Computed values

Calculations on GaLaO₆Te in P3̄1c with r2SCAN shifted to the HSE06 gap yield a long-wavelength refractive index of 1.87, an ε_inf of 3.48, a RI at 589 nm of 1.89, a long-wavelength Δn of 0.008, a Δn(589 nm) of 0.008 and a νd of 48.
Calculations on Mg4CoO5 in P-1 with r2SCAN+U shifted to the HSE06 gap yield a long-wavelength refractive index of 1.77, an ε_inf of 3.13, a RI at 589 nm of 1.79, a long-wavelength Δn of 0.003, a Δn(589 nm) of 0.004 and a νd of 52.